Simulation summary

| compound | case | method | remark | band composition (share of the assigned motion) [%] |
|---|---|---|---|---|
| bare α-quartz SiO2(0001), closed by siloxane bridges | band of the rock of CH3 bonded to N (mixed with the rock of CH3 bonded to C; rock of CH2 bonded to C and N; the higher in wavenumber of 2 such; 5 modes per cell) at the reacting site after the step Hf(NEtMe)4 → Hf(NEtMe)3* + NEtMe*, 1.4 nm² cell | r2SCAN+rVV10 | the product may have lower forms | 41 |